Calculated properties

MgCa4Sr5Te10 in P2/m, No. 10 by r²SCAN → formation energy -1.87 eV per atom
Sr2CsI5 in P21/c, No. 14 by r²SCAN → lattice thermal conductivity in its best direction at 300 K by the Boltzmann equation in r2SCAN 0.33 W/(m K)
PHF4 in Cmcm, No. 63 by r²SCAN+rVV10 → bulk modulus 14 GPa
InZnPTe in R3m, No. 160, carriers: both by HSE → electron mass in HSE06, in the lightest direction 0.10 mₑ, electron mass in HSE06, in the heaviest direction 0.13 mₑ, density-of-states mass of the electrons in HSE06 0.10 mₑ, assured density-of-states mass of the electrons in HSE06 0.10 mₑ, complexity factor of the electrons in HSE06 0.9, assured complexity factor of the electrons in HSE06 0.9
Cu5Ge5Si2 in P-3m1, No. 164, spin-paired calculation by r²SCAN → density 5.96 g/cm³, cohesive energy 4.00 eV/atom, states at Fermi level 0.167 per eV per atom
In4RaTe7 in Pc, No. 7 by r²SCAN → bulk modulus 19 GPa
In4Se in I4/m, No. 87 by r²SCAN+rVV10 → width of the hyperbolic range of photon energy 0.00 eV, chroma C* 2, lightness L* 87, redness a* -1, yellowness b* -1, least plasma energy over polarisations 5.88 eV
Sb2Te3 in Pnma, No. 62 by r²SCAN+rVV10 → density 6.02 g/cm³, cohesive energy 2.73 eV/atom [experimental value: Sb2Te3 (R-3m): cohesive energy = 2.53 eV per atom (heats of formation); Sb2Te3 (rhombohedral, R-3m): density = 6.5 g/cm³]
CaFe2O4-type Co2CaO4 by r²SCAN → volume 9.3 Å³ per atom
AlInCu2Se4 in I-4, No. 82 by a fit to the RPA's screening (on r²SCAN's bands) → inverse range of the screening 1.20 Å⁻¹
Ta2Au3Cu3Te8 in R3m, No. 160, temperature: 600, bands: hse06, doping: 19 by r²SCAN's bands fitted to HSE06's (with spin-orbit coupling) → band gap of the bands used, in HSE06 with spin-orbit coupling, negative for an overlap 1.61 eV
RhAu2FeO4 in R-3m, No. 166, (10-14) face by r²SCAN+U → surface energy 0.97 J/m²